Simulation summary

the reaction HCOOH* → HCO* + OH* on Rh(211) / harmonic transition-state theory on r²SCAN+rVV10//rev-vdW-DF2 (remark: the same calculation in rev-vdW-DF2 missed its lab check on barriers; the slab's lower magnetic state isn't used) / log10 k_fwd (s⁻¹) at 200 °C 5.7 / log10 k_fwd (s⁻¹) at 300 °C 6.8 / log10 k_fwd (s⁻¹) at 400 °C 7.5 / lg(k_rev/s⁻¹) at 300 °C, site-normalised, unit coverages 0.1 / log10 of the reaction probability per incident gas molecule at 300 °C -0.1
the reaction cyclo[CH(SiH3)CHCHCHCH]* → cyclo[CH(SiH2)CHCHCHCH]* + H* on Si-terminated NiSi2(111) / harmonic transition-state theory on r²SCAN+rVV10//rev-vdW-DF2 (remark: the same calculation in rev-vdW-DF2 missed its lab check on barriers) / log10 k_fwd (s⁻¹) at 200 °C -3.0 / log10 k_fwd (s⁻¹) at 300 °C -0.4 / log10 k_fwd (s⁻¹) at 400 °C 1.5 / lg(k_rev/s⁻¹) at 300 °C, site-normalised, unit coverages -5.7 / log10 of the reaction probability per incident gas molecule at 300 °C -6.2
reaction TiCpCl3* → Ti(cyclo[CCHCHCHCH])Cl3* + H* on Si-terminated C54-TiSi2(111) precovered with 7.3 CH3 per nm², supercell area of 1.36 nm² / harmonic transition-state theory on optB88-vdW//rev-vdW-DF2 (remark: the same calculation in rev-vdW-DF2 missed its lab check on clean surfaces' barriers; the surface itself rearranges; the layer rearranges into a lower form than its reference; counts from the reactant's rearranged layer; the top may be too high, as its layer is in a higher form than the reactant's; may include a further rebuilding of the surface; may be too fast, as any rise to the separated fragments isn't counted) / log10 k_fwd (s⁻¹) at 200 °C -12.0 / log10 k_fwd (s⁻¹) at 300 °C -7.9 / log10 k_fwd (s⁻¹) at 400 °C -4.9
reaction Ti(NH₂)Cl₃* + H* → Ti(NH₂)Cl₂* + HCl* on the N/Ti-terminated TiN(100) surface / harmonic transition-state theory on optB88-vdW//rev-vdW-DF2 (remark: the same calculation in rev-vdW-DF2 missed its lab check on barriers; freeing the products takes more than this barrier; only an estimate, as no saddle converged; a reactant or product has no intact minimum) / log10 of the forward reaction rate per site in s⁻¹ at unit coverages and 200 °C -9.9 / log10 of the forward reaction rate per site in s⁻¹ at unit coverages and 300 °C -5.7 / log10 of the forward reaction rate per site in s⁻¹ at unit coverages and 400 °C -2.7
elementary step SiH₂F₂* + * → SiH₂F* + F* on tetragonal MoSi₂(112) with Si termination / harmonic transition-state theory on RPBE//rev-vdW-DF2 / log10 k_fwd (s⁻¹) at 200 °C 1.3 / log10 k_fwd (s⁻¹) at 300 °C 3.1 / log10 k_fwd (s⁻¹) at 400 °C 4.4 / lg(k_rev/s⁻¹) at 300 °C, site-normalised, unit coverages -4.1 / log10 of the reaction probability per incident gas molecule at 300 °C -13.0
CH₂NH* → CH₂N* + H* on the Ni/Si-terminated NiSi(010) surface (lattice parameters b < a < c) / harmonic transition-state theory on optB88-vdW//rev-vdW-DF2 (remark: the same calculation in rev-vdW-DF2 missed its lab check on barriers) / log10 k_fwd (s⁻¹) at 200 °C -3.0 / log10 k_fwd (s⁻¹) at 300 °C -0.1 / log10 k_fwd (s⁻¹) at 400 °C 1.9 / lg(k_rev/s⁻¹) at 300 °C, site-normalised, unit coverages 2.7 / log10 of the reaction probability per incident gas molecule at 300 °C 0.0
dissociation of adsorbed cyclo[CH(SiI₃)CHCHCHCH] into adsorbed Cp and adsorbed SiI₃ on Ru/Si-terminated CsCl-type RuSi(110) / harmonic transition-state theory on r²SCAN+rVV10//rev-vdW-DF2 (remark: the same calculation in rev-vdW-DF2 missed its lab check on barriers) / log10 k_fwd (s⁻¹) at 200 °C 4.5 / log10 k_fwd (s⁻¹) at 300 °C 6.1 / log10 k_fwd (s⁻¹) at 400 °C 7.3 / lg(k_rev/s⁻¹) at 300 °C, site-normalised, unit coverages -8.0 / log10 of the reaction probability per incident gas molecule at 300 °C -0.1
AlH(CH₃)* → AlH* + CH₃* on Al-terminated γ-TiAl(110) / harmonic transition-state theory on optB88-vdW//rev-vdW-DF2 (remark: the same calculation in rev-vdW-DF2 missed its lab check on barriers; no saddle was found on the path) / log10 k_fwd (s⁻¹) at 200 °C 8.1 / log10 k_fwd (s⁻¹) at 300 °C 9.0 / log10 k_fwd (s⁻¹) at 400 °C 9.7 / lg(k_rev/s⁻¹) at 300 °C, site-normalised, unit coverages 11.4
the reaction Mo(cyclo[C(CH2CH2)CHCHCHCH])* → Mo* + cyclo[C(CH2CH2)CHCHCHCH]* on Mo(110) / harmonic transition-state theory on optB88-vdW//rev-vdW-DF2 (remark: the same calculation in rev-vdW-DF2 missed its lab check on barriers; the barrier may be far too high, as the path may not begin at the reactant's lowest pose; DFT didn't follow the whole path) / log10 k_fwd (s⁻¹) at 200 °C 4.0 / log10 k_fwd (s⁻¹) at 300 °C 5.6 / log10 k_fwd (s⁻¹) at 400 °C 6.7 / lg(k_rev/s⁻¹) at 300 °C, site-normalised, unit coverages 3.8
reaction Ru(cod)(CO)* → Ru(cod)* + CO* on Ru(0001), cod: 1,5-cyclooctadiene / harmonic transition-state theory on RPBE//rev-vdW-DF2 (remark: an earlier saddle may be higher) / log10 k_fwd (s⁻¹) at 200 °C 7.8 / log10 k_fwd (s⁻¹) at 300 °C 8.7 / log10 k_fwd (s⁻¹) at 400 °C 9.3 / lg(k_rev/s⁻¹) at 300 °C, site-normalised, unit coverages 8.5
step in which adsorbed TaCl₅ and adsorbed AlCl₂ react to give adsorbed TaCl₄ and adsorbed AlCl₃ on Al-terminated Al₃Ta(110) / harmonic transition-state theory on r²SCAN+rVV10//rev-vdW-DF2 (remark: the same calculation in rev-vdW-DF2 missed its lab check on barriers) / log10 of the forward reaction rate per site in s⁻¹ at unit coverages and 200 °C 11.7 / log10 of the forward reaction rate per site in s⁻¹ at unit coverages and 300 °C 11.8 / log10 of the forward reaction rate per site in s⁻¹ at unit coverages and 400 °C 11.8
the reaction Ir(MeCp)(cod)* → Ir(MeCp)* + cod* on Ir(111), cod: 1,5-cyclooctadiene / harmonic transition-state theory on rev-vdW-DF2 (remark: this method missed its lab check on barriers; DFT didn't follow the whole path) / log10 k_fwd (s⁻¹) at 200 °C -3.6 / log10 k_fwd (s⁻¹) at 300 °C -0.6 / log10 k_fwd (s⁻¹) at 400 °C 1.5 / lg(k_rev/s⁻¹) at 300 °C, site-normalised, unit coverages -19.4 / log10 of the reaction probability per incident gas molecule at 300 °C -7.1
elementary step *BO → *B + *O on the Si-terminated (111) surface of CoSi₂ / harmonic transition-state theory on RPBE//rev-vdW-DF2 (remark: only an estimate, as no saddle converged) / log10 k_fwd (s⁻¹) at 200 °C -10.2 / log10 k_fwd (s⁻¹) at 300 °C -6.5 / log10 k_fwd (s⁻¹) at 400 °C -3.9 / lg(k_rev/s⁻¹) at 300 °C, site-normalised, unit coverages 8.2
decomposition of *CH₃NH to *CH₃ and *NH over ScSi(010) terminated by both Sc and Si (lattice constants c < a < b) / harmonic transition-state theory on RPBE//rev-vdW-DF2 / log10 k_fwd (s⁻¹) at 200 °C -5.9 / log10 k_fwd (s⁻¹) at 300 °C -2.5 / log10 k_fwd (s⁻¹) at 400 °C -0.1
surface reaction CCHCHO(ads) + O(ads) → CCHCO(ads) + OH(ads) on Co(0001) / harmonic transition-state theory on r²SCAN+rVV10//rev-vdW-DF2 (remark: the same calculation in rev-vdW-DF2 missed its lab check on barriers) / log10 of the forward reaction rate per site in s⁻¹ at unit coverages and 200 °C 1.4 / log10 of the forward reaction rate per site in s⁻¹ at unit coverages and 300 °C 3.4 / log10 of the forward reaction rate per site in s⁻¹ at unit coverages and 400 °C 4.8 / lg(k_rev/s⁻¹) at 300 °C, site-normalised, unit coverages 4.9
the reaction Al(C2H5)3Cl* → Al(C2H5)3* + Cl* on Al/Sc-terminated Al3Sc(111) / harmonic transition-state theory on optB88-vdW//rev-vdW-DF2 (remark: the same calculation in rev-vdW-DF2 missed its lab check on barriers; the barrier may be too low, as DFT didn't follow the whole path) / log10 k_fwd (s⁻¹) at 200 °C 10.4 / log10 k_fwd (s⁻¹) at 300 °C 10.7 / log10 k_fwd (s⁻¹) at 400 °C 10.9 / lg(k_rev/s⁻¹) at 300 °C, site-normalised, unit coverages 7.5